First-principles data

TiTaRuCo5 (Pmm2), ε_biax = -1% in the (100) plane | r²SCAN | a 3.587 Å | cell length b 3.666 Å | lattice parameter c 7.179 Å | ρ_calc 10.98 g cm⁻³ | average distance from each atom to its closest neighbor 2.508 Å | shortest Ti–neighbor distance in the first coordination shell 2.477 Å
PbSi4C5 (R3m), ε_biax = +1.2% in the (0001) plane | GGA-PBE | a 3.252 Å | lattice parameter c 39.90 Å | ρ_calc 5.176 g cm⁻³ | average distance from each atom to its closest neighbor 1.919 Å | shortest Si–neighbor distance in the first coordination shell 1.846 Å | longest Si bond length in the first coordination shell 1.974 Å
HgZn2Sn (F-43m) | GGA-PBEsol | a 6.871 Å | ρ_calc 9.216 g cm⁻³ | average distance from each atom to its closest neighbor 2.975 Å | shortest Zn–neighbor distance in the first coordination shell 2.975 Å | longest Zn bond length in the first coordination shell 2.975 Å
Si3C2Ge (Imm2) | GGA-PBEsol | a 3.204 Å | cell length b 10.16 Å | lattice parameter c 4.832 Å | ρ_calc 3.817 g cm⁻³ | average distance from each atom to its closest neighbor 1.988 Å
Ge2Y2Te5 (P-3m1), -1.5% biaxial strain in the (0001) plane | rev-vdW-DF2 | a 4.231 Å | lattice parameter c 17.60 Å | ρ_calc 5.849 g cm⁻³ | average distance from each atom to its closest neighbor 2.974 Å | shortest Ge–neighbor distance in the first coordination shell 2.978 Å | longest Ge bond length in the first coordination shell 3.004 Å
CuSeO4 (Cmcm), -0.75% uniaxial strain along [100] | GGA-PBEsol | a 5.454 Å | cell length b 8.067 Å | lattice parameter c 6.499 Å | ρ_calc 4.797 g cm⁻³ | average distance from each atom to its closest neighbor 1.721 Å | shortest O–neighbor distance in the first coordination shell 1.660 Å
InGaAlN3 (P63mc) | r²SCAN | a 3.266 Å | lattice parameter c 16.10 Å | ρ_calc 5.661 g cm⁻³ | average distance from each atom to its closest neighbor 1.943 Å
VW2N3 (R32), -2.4% biaxial strain in the (0001) plane | DFT-LDA | a 4.744 Å | lattice parameter c 16.79 Å | ρ_calc 14.02 g cm⁻³ | average distance from each atom to its closest neighbor 2.086 Å | shortest V–neighbor distance in the first coordination shell 2.072 Å | longest V bond length in the first coordination shell 2.085 Å